[GLLB-SC] wurtzite zinc selenide: calculated Eg = 2.40 eV [experiment: band gap 2.8 eV (wurtzite, 0 K, direct)]
[HSE06] Cu4OS (P-43m, #215), +2% uniaxial strain along [111], other dimensions held: calculated Eg = 2.46 eV